Crystal & Symmetry & Case & Method & Largest long-lived d-shell local moment in the paramagnetic state [μB] & max. d-shell μ$_{inst}$ [μB] \\
\hline
W$_{3}$MoSe$_{6}$Te$_{2}$ & No. 44 & neutral molybdenum on the tellurium site, simulation box of 24 atoms & PBEsol+DMFT & 1.559 & 2.252 \\
Sc$_{3}$Ru$_{2}$Ni & No. 123 & - & PBEsol+DMFT & 0.044 & 1.419 \\
monoclinic AlNbO$_{4}$ & - & - & PBEsol+DMFT & 0.026 & 1.372 \\
Pd$_{9}$Ni$_{2}$Te & No. 123 & neutral tellurium on the palladium site (site 4 of 4), simulation box of 24 atoms & PBEsol+DMFT & 0.741 & 1.052 \\